At the PBEsol on HSE06 geometries level, a Nb interstitial (Nb_i) in diamond cubic Si (charge +1, spin 1, about C3v symmetry, nucleus: Si with 4 Si at 2.35 to 2.36 Å, 5.95 Å from the atom with the most spin, mean of 6 alike) (remark: sensitive to the k-mesh; the isotropic part lacks core polarization) shows a ²⁹Si Fermi contact term of -3.98 MHz and a silicon-29 dipolar hyperfine coupling constant (A∥ − A_iso)/2 of -0.69 MHz.